DFT results

crystal	space group	case	functional	theoretical VBM–CBM gap [eV]
WGeSi	C2/m, #12	(001) face, film thickness 12.1 Å	GGA-PBE	0.0
BiAlNiPd	Pmn21, #31	(100) face, film thickness 6.3 Å	GGA-PBE	0.0